DFT results

* Mg(NO$_3$)$_2$·6H$_2$O (P2$_1$/c): r²SCAN+rVV10 mean net atomic charge of N from Bader analysis 0.91 e, mean net atomic charge of H from Bader analysis 0.64 e, mean net atomic charge of Mg from Bader analysis 1.79 e, mean net atomic charge of O from Bader analysis -0.94 e
* UCa$_2$Tl$_2$S$_6$ (C2/m): r²SCAN+rVV10 mean net atomic charge of Tl from Bader analysis 0.64 e, mean net atomic charge of Ca from Bader analysis 1.51 e, mean net atomic charge of U from Bader analysis 2.18 e, mean net atomic charge of S from Bader analysis -1.08 e
* Y2Cu3AlGe4 (P-4m2): r2SCAN meta-GGA mean net atomic charge of Y from Bader analysis 1.72 e, mean net atomic charge of Cu from Bader analysis -0.34 e, mean net atomic charge of Al from Bader analysis 1.72 e, mean net atomic charge of Ge from Bader analysis -1.03 e
* CsPtP$_2$O$_8$ (R$\bar{3}$): r2SCAN meta-GGA mean net atomic charge of Cs from Bader analysis 0.92 e, mean net atomic charge of Pt from Bader analysis 1.98 e, mean net atomic charge of P from Bader analysis 3.86 e, mean net atomic charge of O from Bader analysis -1.33 e
* Ga$_3$PtNi$_{12}$ (P4/mmm): r2SCAN meta-GGA mean net atomic charge of Ni from Bader analysis -0.06 e, mean net atomic charge of Pt from Bader analysis -0.65 e, mean net atomic charge of Ga from Bader analysis 0.44 e
* Sc3Pd4Sn (P4/mmm): r2SCAN meta-GGA mean net atomic charge of Sc from Bader analysis 1.62 e, mean net atomic charge of Pd from Bader analysis -1.24 e, mean net atomic charge of Sn from Bader analysis 0.12 e
* AmPtSr$_2$O$_6$ (P2$_1$/c): r2SCAN meta-GGA mean net atomic charge of Sr from Bader analysis 1.62 e, mean net atomic charge of Pt from Bader analysis 1.62 e, mean net atomic charge of Am from Bader analysis 2.26 e, mean net atomic charge of O from Bader analysis -1.19 e
* FeMg$_5$Cl$_{12}$ (C2/m): r²SCAN+U+rVV10 mean net atomic charge of Mg from Bader analysis 1.74 e, mean net atomic charge of Fe from Bader analysis 1.36 e, mean net atomic charge of Cl from Bader analysis -0.84 e